Computed values

- La₆Ir₂CoAu (R3, no. 146), Pd substitutional on Au (Pd_Au), substituted fraction x = 1/4: r2SCAN+SOC ΔE_sub 0.02 eV
- CaMgSn₆ (P4/mmm, no. 123), Hf substitutional on Ca (Hf_Ca), substituted fraction x = 1/4: BEEF-vdW (remark: doubtful: it includes the strain energy of another functional's geometry) ΔE_sub 1.34 eV
- ordered Hf₀.₅Zr₀.₂₅Ti₀.₂₅O₂ (P4̄2m, no. 111), Nb substitutional on Ti (Nb_Ti), substituted fraction x = 1/4: SCAN+rVV10 (remark: doubtful: it includes the strain energy of another functional's geometry) ΔE_sub 2.28 eV
- hexagonal pentatitanium trisilicide, Cd substitutional on Si (Cd_Si), substituted fraction x = 1/12: PET-OMAD-S (machine-learned potential) ΔE_sub 2.93 eV
- Nb5Si3 (Fmmm), Mg substituting for Nb (11-fold site), 1 in 20: r2SCAN+SOC (remark: doubtful: it includes the strain energy of another functional's geometry) ΔE_sub 1.72 eV
- Sr₃Ga₃Ge₂TaO₁₄ (P321, no. 150), Al substitutional on Ge (Al_Ge), substituted fraction x = 1/4: DFT (PBEsol) ΔE_sub -0.42 eV
- AuSnSb₂ (I4̄2d, no. 122), In substitutional on Sn (In_Sn), substituted fraction x = 1/8: hybrid DFT (HSE06) ΔE_sub 0.07 eV
- B₅N₃As₂ (Cm, no. 8), Sb substitutional on As (Sb_As) (site 1 of 2), substituted fraction x = 1/6: DFT (r2SCAN) ΔE_sub 3.28 eV
- tetragonal strontium molybdate, Gd substitutional on Mo (Gd_Mo), substituted fraction x = 1/4: DFT (PBEsol) ΔE_sub 4.85 eV
- La3Pd4Zn4 (C2/m), Ga substituting for Zn, 1 in 12: DFT (PBEsol) ΔE_sub -0.48 eV
- ordered Hg₀.₅Zn₀.₅S (Pna2₁, no. 33), P substitutional on S (P_S) (site 1 of 2), substituted fraction x = 1/16: DFT (PBEsol) ΔE_sub 1.89 eV
- Sc₃Rh₄Ga (R3̄m, no. 166), Pt substitutional on Rh (Pt_Rh) (8-fold site), substituted fraction x = 1/16: DFT (r2SCAN) ΔE_sub -0.02 eV